tetragonal Cl₃FrPb in P4/mbm by r2SCAN+rVV10 → m_e* (∥ ab) 1.0 mₑ, electron effective mass along c 0.13 mₑ
Mg3PtAg2 in P-3m1 by DFT-r2SCAN → formation energy -0.45 eV per atom
orthorhombic MoNiO₉P₂ in Pnma by r2SCAN+U → EFG V_zz (Ni) 10.3 ×10²¹ V/m², nickel electric field gradient (EFG) asymmetry parameter 0.79, absolute value of the nuclear quadrupole coupling constant of nickel 40.5 MHz, highest Ni NQR frequency 22.3 MHz, EFG V_zz (Mo) -14.3 ×10²¹ V/m², molybdenum electric field gradient (EFG) asymmetry parameter 0.26
Ag5GaAl6 in C2/m by DFT-r2SCAN → elastic constant C46 -10.1 GPa
orthorhombic Ga₆V₆Zr in Immm by DFT-r2SCAN → saturation magnetisation μ_0M_s 0.046 T, spin polarisation at the Fermi level -13 %
triclinic C₁₆H₁₃ClO₂ in P1 by r2SCAN+rVV10 → mean atoms-in-molecules (AIM) basin volume for C 10.5 Å3, mean atoms-in-molecules (AIM) basin volume for H 6.0 Å3, mean atoms-in-molecules (AIM) basin volume for O 15.9 Å3, mean atoms-in-molecules (AIM) basin volume for Cl 30.2 Å3
α-zinc silicate by DFT-r2SCAN → elastic constant C11 181 GPa, elastic constant C12 120 GPa, elastic constant C13 98.0 GPa, elastic constant C33 254 GPa, elastic constant C44 29.4 GPa, elastic constant C14 1.2 GPa
rhombohedral O₆PdSr₃Zn in R3̄c by DFT-HSE06 → theoretical electronic band gap 3.83 eV